DFT results

When strontium metasilicate [#2] is calculated with HSE06 hybrid DFT, the calculated band gap is 6.27 eV. When a DyPd2Ga(101) slab [#62] is calculated with r2SCAN meta-GGA (remark: on (101), next to Dy and Pd), the energy of H2S's fragments side by side in r2SCAN is -2.26 eV. When MgCd3Se4 [#31] is calculated with r2SCAN+rVV10, the formation energy is -0.91 eV per atom. We ran r2SCAN meta-GGA on a Ti2CuSi2(100) slab [#127] and found that its surface energy is 1.86 J/m². We ran a search for surface states (r2SCAN) on AcGaO3 [Pm-3m] (face: (2 1 1)) and found that its calculated part of the gap that surface states fill is 0.23 eV, its calculated reach of filled surface states into the gap is 0.15 eV and its calculated reach of empty surface states into the gap is 0.08 eV. We ran r2SCAN meta-GGA on Mn3Pt12In [#229] and found that its magnetic moment is 0.88 μB per atom. We ran r2SCAN meta-GGA on a Sr2Pd3Sb3(116) slab [#71] and found that its surface energy is 0.69 J/m². When ZrZnGe2 [#123] is calculated with r2SCAN meta-GGA, the magnetic moment is 0.00 μB per atom. When a BaAu2Bi2(110) slab [#11] is calculated with r2SCAN+rVV10, the work function is 3.54 eV. When ThPdAl [#189] is calculated with r2SCAN meta-GGA, the density is 9.46 g/cm³, the energy above competing phases is -60 meV/atom, the cohesive energy is 5.37 eV/atom and the states at Fermi level is 0.45 per eV per atom. When Ca2MgO3 [#164] is calculated with an estimate of Ce³⁺'s light (r2SCAN+U ΔSCF and a learned potential's force constants), the estimated Stokes shift of Ce³⁺ is 0.28 eV and the estimated width of each of Ce³⁺'s two emission bands at 300 K is 223 meV. We ran HSEsol on strontium hexafluorosilicate [#148] and found that its formation energy is -3.72 eV per atom. We ran DFT (PBEsol) on Pt5Ge2 [#15] and found that its shear modulus is 49 GPa and its Young's modulus is 135 GPa. We ran r2SCAN meta-GGA on the (111) surface of Ca5Au2 [C2/c] and found that its surface energy is 0.60 J/m². We ran HSE06, as a correction to r2SCAN+rVV10 on a Ba2LaNbO6(111) slab [#12] and found that its ionisation energy by HSE06 is 6.24 eV and its electron affinity by HSE06 is 1.64 eV. When CuPdAsSe2 [#14] is calculated with HSE06 hybrid DFT, the calculated band gap is 0.00 eV. When wurtzite-stannite Cu2MgSiSe4 is calculated with HSE06 with spin-orbit coupling where it matters, at 300 K, the density-of-states mass of the holes in HSE06 is 0.82 mₑ. When a neutral vacant O site in ZnPt3O6 [#65] (in the oxygen-rich limit) is calculated with r2SCAN meta-GGA, the formation energy is 2.53 eV. We ran r2SCAN meta-GGA on Gd2TeO6 [#19] and found that its shear modulus is 62 GPa and its Young's modulus is 162 GPa. When the (101) surface of BiOS [I4/mmm] is calculated with r2SCAN+D4, the ionization energy is 4.50 eV. We ran r2SCAN meta-GGA on the (312) surface of Th2Tl [I4/mcm] and found that its surface energy is 1.11 J/m². When LaRh3 [Pm-3m] is calculated with r2SCAN meta-GGA, the density is 10.70 g/cm³, the energy above competing phases is 198 meV/atom, the cohesive energy is 5.42 eV/atom and the states at Fermi level is 0.72 per eV per atom. When TaMnRu2 [#225] is calculated with r2SCAN meta-GGA, the formation energy is -0.40 eV per atom. We ran B3LYP on LiCu7Zn16Al8S32 [I-42m] and found that its calculated band gap is 3.17 eV. When a LiNi3Ga4(0001) slab [#166] is calculated with r2SCAN meta-GGA (remark: on (0001), N next to Ga, H to Ni), the barrier to splitting adsorbed NH3 in r2SCAN is 1.47 eV, the barrier to splitting gaseous NH3 in r2SCAN is 0.75 eV and the transition-state energy for splitting NH3 in r2SCAN is 0.751 eV. We ran r2SCAN+U on SrFe2O6 [#162] and found that its volume is 12.4 Å³ per atom. We ran DD-RSH-CAM with spin-orbit coupling on Cs2PbBr6 [#225] and found that its calculated band gap is 2.03 eV. When Mg2InAsN4 [#31] is calculated with G0W0 from r2SCAN (with r2SCAN's spin-orbit coupling added), the calculated least direct gap by G0W0 with spin-orbit coupling is 3.36 eV and the calculated excess of the least direct gap over the band gap by G0W0 with spin-orbit coupling is 0.07 eV. We ran r2SCAN+rVV10 on RbDyMgSe3 [#63] and found that its density is 4.83 g/cm³ and its energy above competing phases is 39 meV/atom. We ran a fit to the RPA's screening (on r2SCAN's bands) on stannite-type Cu2ZnSiTe4 and found that its inverse range of the screening is 1.19 Å⁻¹. When the (110) surface of Ni2N [P4/mmm] is calculated with RPBE, the adsorption energy of H by RPBE is -0.25 eV, the adsorption energy of S by RPBE is -0.597 eV and the adsorption energy of H less that of S by RPBE is 0.35 eV. We ran r2SCAN+U on GaCrO3 [R-3] and found that its density is 5.81 g/cm³ and its energy above competing phases is 13 meV/atom.